Q: What does PBEsol give for Ba2TiMoO6 in Fm-3m?
A: The E_f is -3.03 eV atom⁻¹.

Q: What does rVV10 give for monoclinic As2Cl2SnV in P2/m, No. 10 (at a pressure of 0.5 GPa)?
A: The longest As–neighbour distance in the first coordination sphere is 2.535 Å and the dilatation ΔV/V is -1.064 %.

Q: What does r²SCAN give for TaNbO5 in Pmm2 (+2.25% shear strain between [100] and [001])?
A: The strain energy E_s is 1.314 meV/atom and the shear stress component is 1.345 GPa.

Task: estimate the SevenNet-0 (machine-learned potential) result for rhombohedral AlGaO3 in R3m, No. 160.
Answer: average volume per atom 9.9 Å^3/atom

Q: What does PBEsol+D3(BJ) give for 3C-silicon carbide in F-43m, No. 216 (ε = +3.6% along [110], all other strain components zero)?
A: The strain energy E_s is 19.96 meV/atom and the σ (uniaxial, tension positive) is 16.70 GPa.

Q: What does PBEsol give for tetragonal Al3Cu2Pt in P4/mmm, No. 123 (strained +2.25% in shear between [001] and [100])?
A: The DOS near E_F (about ±0.2 eV) is 0.264 states/eV per atom, the strain energy E_s is 1.913 meV/atom and the shear stress component is 2.082 GPa.

Task: estimate the PBEsol result for orthorhombic N3NbTiZr in Imm2, No. 44 (biaxially strained by +1.6% in the (001) plane, cell otherwise fixed).
Answer: DOS near E_F (about ±0.2 eV) 0.422 states/eV per atom

Q: What does r²SCAN give for rhombohedral F12K2LiV3 in R-3m, No. 166?
A: The highest spin magnetic moment among all atomic sites is 1.870 μB.

Q: What does PBEsol give for cubic vanadium nitride (VN) in Fm-3m, No. 225 (at a pressure of 9 GPa)?
A: The bulk modulus B is 382 GPa.
Measurements on VN (B1, Fm-3m) find a bulk modulus of 268 GPa (film on MgO substrate, may not reflect bulk value).

Q: What does PBEsol give for hexagonal PTi2 in P-62m, No. 189?
A: The average volume per atom is 14.3 Å^3/atom.

Task: estimate the LAK result for ZrReS3Te in P3m1.
Answer: DOS near E_F (about ±0.2 eV) 0.753 states/eV per atom

Task: estimate the LDA result for trigonal C3Ge3Pb4Sn2 in P3m1, No. 156.
Answer: E_f 0.88 eV atom⁻¹

Task: estimate the PBEsol result for CuAu-ordered AlAs2In (-0.8% uniaxial strain parallel to [110]).
Answer: hole conductivity effective mass (directional harmonic mean) 0.107 m₀, strain energy E_s 0.288 meV/atom and σ (uniaxial, tension positive) -0.458 GPa

Q: What does PET-OMat-S (machine-learned potential) give for a freestanding sheet of CdSSeSn (biaxial in-plane strain ε = -0.8%)?
A: The lowest zone-center optical phonon frequency (negative if imaginary) is 63.87 cm-1.

Task: estimate the r²SCAN0 result for trigonal CdMgO4Zn2 in P3m1, No. 156 (+2% (11-20) biaxial strain).
Answer: calculated minimum direct band gap 2.929 eV

Task: estimate the SCAN result for Sn5Si3 in P-43m (remark: doubtful: the gap is so narrow that the bands may be crossed or inverted).
Answer: calculated minimum direct band gap 0.074 eV